formula & symmetry & system & theory & result \\
\hline
tetragonal CoTa$_{2}$ & I4/mcm & - & DFT (r2SCAN) & G 82 GPa; elastic modulus (E) 221 GPa \\
monoclinic potassium tetraiodozincate & P2$_{1}$/m & - & r2SCAN+rVV10 & crystal density 3.87 g/cm^3; energy above the lowest-energy combination of other phases -10 meV per atom; atomisation energy per atom 2.60 eV/atom \\
trigonal Ba$_{3}$P$_{14}$ & P-3m1 & - & r2SCAN+rVV10 & magnetization M 0.00 Bohr magnetons per atom \\
monoclinic Mn$_{2}$Gd$_{5}$O$_{12}$ & C2/m & - & DFT-PBE & lowest energy among non-FM spin configurations, referenced to FM -3 meV per magnetic atom \\
Gd2HgSe4 & I-42d & transition: Néel & r2SCAN fit to orders, Monte Carlo & Néel point from a spin-model fit to magnetic orders 2 K \\
Os2Zn2In & I4/mmm & - & DFT (r2SCAN) & incompressibility 189 GPa \\
Ge2SiO6 & Cm & - & r2SCAN+rVV10 & incompressibility 84 GPa \\
hexagonal ScLa$_{3}$Sb$_{2}$As$_{3}$ & P6$_{3}$/mcm & - & DFT (r2SCAN) & magnetization M 0.00 Bohr magnetons per atom \\